{"formula": "rhombohedral O3Sc2(0001) surface", "sg": "R-3c, rhombohedral", "case": "7.1 Å thick layer", "expt.": "bulk O3Sc2 (Ia-3): band gap = 6.0 eV (approximate)", "xc": "GGA-PBE", "theoretical band gap [eV]": 4.9}
{"formula": "rhombohedral O3Y2(0001) surface", "sg": "R-3c, rhombohedral", "case": "7.6 Å thick layer", "expt.": "bulk O3Y2 (Ia-3): band gap = 5.8 eV", "xc": "HSE", "theoretical band gap [eV]": 3.8}